According to rev-vdW-DF2 on r²SCAN+rVV10 geometries, the reaction P-O + NH3 → P-NH2 + H-O of one molecule with one P-O bond in borophosphosilicate glass with three B and two P to 14 Si (modelled as Si28B6P4O75) (at one 1.57 Å bond picked as typical, with the attacked P bonded to 4 O, and the leaving O to 1 P and 1 Si at an angle of 138° to the bond) (remark: barely checked against measurements; the glass is a bond-switching model; other bonds change too; probably about 0.2 eV too low, to judge by coupled cluster on molecules; the highest of 2 saddles; the H passes by way of another atom; includes the molecule's move from another atom, where it may react more easily; a higher saddle may lie on the way) has an E<sub>act</sub> with respect to the molecule's most favorable state next to the bond of 1.66 eV.

At the HSE06 level, substitutional copper (Cu<sub>Ge</sub>) in diamond-cubic germanium (net spin 2 μB at charge -1 and 1 μB at charge -2) (remark: the spin is unsure; such values missed their lab check) shows a lattice relaxation energy in charge state -1, starting from the relaxed structure of charge state -2 of 0.04 eV, a S (q = -1, from the q = -2 geometry) of 6.3, an effective phonon energy at charge -1, -1/-2 configuration coordinate of 6 meV, a lattice relaxation energy in charge state -2, starting from the relaxed structure of charge state -1 of 0.06 eV, a S (q = -2, from the q = -1 geometry) of 5.8 and an effective phonon energy at charge -2, -1/-2 configuration coordinate of 11 meV.

According to B3LYP-D4/C-PCM, transition state 2 of the aqueous Si(NHSiH<sub>3</sub>)(NH<sub>2</sub>)<sub>2</sub>-NHSiH<sub>3</sub> + H<sub>3</sub>PO<sub>4</sub> reaction (Si-N cleavage, silicon nitride cluster model) (3 further explicit waters, etchant at 1 mol/L, associative path; at this point: 2 H transfers) has an interatomic distance r(Si-N) for the bond to the departing group of 1.812 Å and a magnitude of the unstable-mode frequency of 687 cm-1.

At the HSE06 on r²SCAN geometries level, an O atom (bonded to 1 In, 1 Ga and 1 Zn; 3.33 Å from the defect) at interstitial H (charge +1; as a hydroxyl; nearest metals Ga at 2.5 Å, Zn at 2.5 Å, Zn at 2.6 Å, Zn at 2.7 Å and In at 2.8 Å) in amorphous multicomponent oxide with In, Ga and Zn cations in a mole ratio of 1:1:4 (remark: such values missed their lab check; a learned potential made the glass) shows a ¹⁷O quadrupole coupling constant (C_Q) of 5.20 MHz.

At the r²SCAN ΔSCF level, a Ga atom (neighbours O at 1.82, 1.84, 1.88 and 1.89 Å; nearest metal Zn at 3.05 Å; 2.28 Å from the defect) at interstitial H (charge +1; as a hydroxyl; nearest metals Ga at 2.3 Å, Zn at 2.6 Å, Ga at 2.7 Å, Zn at 2.9 Å and Zn at 3.1 Å) in amorphous ternary oxide containing gallium and zinc in a mole ratio of 1 to 5 (remark: not checked against measurements; a learned potential made the glass; without the cell's charged background, about 0.2 eV higher per unit of positive charge) shows a ΔE<sub>B</sub>(Ga 2p) with respect to the pristine-film Ga average of 0.00 eV.

According to LDA, Pca2_1 ZrO<sub>2</sub>:Mo with 6.25% Mo and 3.12% charge-compensating vacancies, both on the cation sublattice (stress-free, one quasi-random Zr29Mo2O64 cell, lowest unconstrained path found for polarization reversal in 32 formula units) (remark: not checked against measurements) has an activation barrier for ferroelectric switching of 21.8 meV per formula unit.

According to ωB97M-V//ωB97X-D3(BJ), the gas-phase dissociation SnH2Me → SnH2 + CH3 (remark: not checked against measurements) has a bond dissociation energy at 0 K of 1.73 eV.

At the LDA level, a rutile TiO<sub>2</sub> supercell (12 formula units) containing 1 oxygen vacancy and 2 Y substituting for Ti (lowest arrangement found, stress-free, space group P1, the ideal rutile cell's axes a ≤ b, single domain at 0 K and fixed strain) (remark: the same calculation in r2SCAN+rVV10 missed its lab check; the rutile cell can't hold a distortion that may lower it; a very soft mode makes the permittivity uncertain along one axis; functionals disagree on whether it's polar; the soft mode is very sensitive to the pseudopotentials; the cell is polar, so this may be a frozen ferroelectric's response; undoped rutile TiO2 comes out much too soft) shows a lowest principal value of the static dielectric constant κ of 23.4, a middle eigenvalue of ε<sub>static</sub> of 60.6 and a max. principal static k-value of 83.7.

According to r2SCAN, an O atom (bonded to 2 In, 1 Ga and 1 Zn; 2.87 Å from the defect) at an O vacancy holding two H (charge +2; as one H on metal and a hydroxyl; the missing O was bonded to 2 In and 1 Ga; nearest metals Ga at 1.9 Å, In at 2.0 Å, In at 2.3 Å, Ga at 3.3 Å and Zn at 3.6 Å) in amorphous InGaZnO<sub>4</sub> quenched at 3 K/ps (remark: such values missed their lab check; a learned potential made the glass) has a ¹⁷O quadrupole coupling constant (C_Q) of 2.55 MHz and a η<sub>Q</sub> of 0.81.

According to PBEsol on HSE06 geometries, the vacancy-fluorine pair (v<sub>Ga</sub>–F<sub>i</sub>) in hexagonal gallium mononitride (charge +1, spin 3/2, about C3v symmetry, nucleus: N with 3 Ga at 1.92 to 1.93 Å, with the most spin, mean of 3 alike) (remark: a state with opposed spins is lower; the ground state is unsure) has an a<sub>iso</sub>(¹⁴N) of 8.47 MHz, a nitrogen-14 anisotropic hyperfine parameter (A∥ − a)/2 of 11.5 MHz, a C<sub>Q</sub>(¹⁴N) of 3.37 MHz and a ∫(ρ↑ − ρ↓) dV over the atom's Voronoi cell of 0.753 electrons.

According to r²SCAN+rVV10//rev-vdW-DF2, Ru(10-15) with adsorbed CH<sub>3</sub>NC(CH<sub>3</sub>)(O)NCH<sub>3</sub> (remark: the same calculation in rev-vdW-DF2 missed its lab check) has an E<sub>form</sub> using CH<sub>4</sub>, NH<sub>3</sub>, H<sub>2</sub>O and H<sub>2</sub> gases as references of 2.72 eV.

At the r2SCAN level, an O atom (bonded to 2 Ga and 1 Zn; 3.00 Å from the defect) at an O vacancy (charge 0; the missing O was bonded to 1 In, 2 Ga and 1 Zn; nearest metals Ga at 1.7 Å, Ga at 1.7 Å, Zn at 1.8 Å, In at 2.7 Å and Ga at 3.2 Å) in amorphous multicomponent oxide with In, Ga and Zn cations in a mole ratio of 1:3:6 (remark: such values missed their lab check; a learned potential made the glass) shows a ¹⁷O quadrupole coupling constant (C_Q) of 4.97 MHz and a η<sub>Q</sub> of 0.26.

At the PBEsol on r²SCAN+rVV10 geometries level, paired Y_Hf and V_O at the 180° DW on (100) in o-HfO<sub>2</sub> (Pca2_1) (with the tetragonal pattern reversed and the polar layers in register, charge +1, defect at (0, 0, 0) and (0.25, -0.25, -0.25) of the non-polar parent's cell, 3-fold O site, one defect per 51 Å² of wall, wall moving with oxygen crossing the cation plane) (remark: not checked against measurements; the defect changes its form as the wall passes; a layer can be half reversed, so the wall's places are only nominal; the wall slides freely from some places; uncorrected for its images' field, which can attract the wall) shows an overall barrier to wall passage through the defect, lower-barrier direction of 1.094 eV and a largest overall uphill energy for the domain wall to get past the defect, harder of the two directions of 1.254 eV.

At the ωB97M-V//ωB97X-D3(BJ) level, the gas-phase dissociative electron attachment e⁻ + NiMe → Ni⁻ + CH3 (remark: not checked against measurements; the double hybrid and the other functionals disagree) shows a thermochemical onset at 0 K of 1.56 eV.

At the a mean-field microkinetic model on r²SCAN+rVV10//rev-vdW-DF2 (worse than guessing on published processes) level, thermal ALD of Mo on Mo(110) using MoO<sub>2</sub>(acac)2 followed by Al(CH<sub>3</sub>)<sub>3</sub> (doses: 10 Pa for 2 s then 100 Pa for 10 s, with 5 s purges, acac: acetylacetonate) (remark: this model missed its lab check; the model has no sink for the precursor's carbon, so any that stays limits growth; saturation is unsure, as dense layers rebuild the surface; no growth of Mo, with solid C favoured; that may be false, as this functional puts deposition too far uphill; not yet steady) shows a net number of Mo atoms deposited per unit area per cycle at 100 °C of 0.00 atoms/nm².

According to r²SCAN+rVV10, yttrium-doped wurtzite GaN (8.33% of cation sites) ((0001) film at -3% biaxial strain, one quasi-random Ga44Y4N48 cell, uniform polarization reversal through the layered hexagonal structure) has a volume per cation site at the transition state of 24.73 Å^3, a c/a ratio at the transition state of 1.854 and a computed bandgap (at the transition state) of 1.93 eV.

According to r2SCAN, interstitial H in amorphous In-Ga-O with an In/Ga atomic ratio of 1/5 (remark: a learned potential made the glass; probably too shallow; leaves out levels buried in the valence band) has a site-to-site standard deviation of the filled Kohn-Sham H level, q = -1 of 0.19 eV.

According to HISS, substitutional yttrium on the hafnium site (Y<sub>Hf</sub>) in hafnium(IV) oxide (space group Pca2<sub>1</sub>) (net spin 2 μB at charge +1 and 1 μB at charge 0) (remark: the same atoms are lower as another defect; the host itself traps this carrier about as well; this method missed its lab check) has a (+1/0) defect level above the top of the valence band of 0.92 eV and a (+1/0) defect level below the bottom of the conduction band of 6.05 eV.

According to RPBE + dilute-defect thermodynamics, lanthanum disilicide (space group I4<sub>1</sub>/amd) (0.2 at.% excess La) (remark: the same calculation in r2SCAN missed its lab check on diffusion in compounds) has a Q<sub>eff</sub> (Si vacancy, ∥ c, 300 °C), formation plus migration of 0.48 eV and a Q<sub>eff</sub> ∥ c (300 °C, La antisite-vacancy pair, formation + migration) of 3.77 eV.

According to r2SCAN, an O vacancy with added SH near the interface of amorphous HfO<sub>2</sub> on amorphous In<sub>2</sub>O<sub>3</sub> (0.6 Å into the amorphous In2O3 from interface 1) (remark: one site in one model; a lower structure may be missing; the passivant doesn't stay bonded at the defect; not checked against measurements) has a SH binding energy (positive = bound) vs. the free radical, charge state +2 before and after of 1.28 eV and a BE w.r.t. free SH radical (E<sub>F</sub> at amorphous In<sub>2</sub>O<sub>3</sub> CB minimum, positive = bound) of 2.15 eV.

At the r²SCAN+rVV10 level, gadolinium-doped Hf<sub>0.5</sub>Zr<sub>0.5</sub>O<sub>2</sub> in the polar Pca2_1 phase, Gd on 6.25% of cation sites with compensating V_O on 1.56% of O sites ((111) film at -2% biaxial strain, one quasi-random Hf15Zr15Gd2O63 cell, uniform polarization reversal with the polar and spacer layers swapping roles) (remark: not checked against measurements) shows an activation barrier for ferroelectric switching of 45.2 meV per formula unit, an energy of the polarization-reversed state with respect to the starting state, for a fixed dopant arrangement of 20.6 meV per formula unit, a spontaneous polarisation along c, taken as half the switched charge of 52.8 μC/cm2 and a P<sub>s</sub> (⊥ film plane) of 31.5 μC/cm2.

At the ωB97M-V//ωB97X-D3(BJ) level, the gas-phase reaction CH3CH2OH + cyclo[CH2SiH2CH2SiH2] → CH3CH2OSiH2CH2SiH2CH3 (second reactant: a molecular model of a carbosilane ring of two Si; surface modeled: a low-k organosilicate) shows a transmission coefficient κ (Eckart tunneling, highest TS, 100 °C) of 1.3, a transmission coefficient κ (Eckart tunneling, highest TS, 200 °C) of 1.2, a transmission coefficient κ (Eckart tunneling, highest TS, 300 °C) of 1.1 and a transmission coefficient κ (Eckart tunneling, highest TS, 400 °C) of 1.1.

At the transition-state theory on HSE06-D3(BJ)//r²SCAN+rVV10 level, the reaction O-H* + MoO2Cl2 → O-MoO2Cl* + HCl at a full inhibitor layer of 3-hexyne (bound by hexyne + H* → C6H11*; 2.7 per nm²), less one molecule per cell, on amorphous MoO3 with 4.1 OH per nm² (a model of molybdenum's native oxide) (1.46 nm² cell, gas at 10 Pa) (remark: not checked against measurements; from a constrained structure, not a true saddle; one patch of a glass that a learned potential made; the products lie above the transition state; with estimated vibrations) shows an Arrhenius activation energy referenced to the adsorbed state at 400 °C of 1.00 eV, a log10 of the forward rate constant from the adsorbed state (s⁻¹) at 400 °C of 5.8 and a base-10 logarithm of the reactive sticking coefficient, 400 °C of -6.8.

According to r2SCAN, RuAl (CsCl prototype), Σ5 (310)[001] symmetric tilt GB, Co on Ru site (substituting for Ru 1.2 Å from the boundary plane, one solute atom per 0.84 nm²) (remark: not checked against measurements) has a ΔE<sub>seg</sub> from a substitutional site in bulk RuAl (negative = attractive) of 0.27 eV.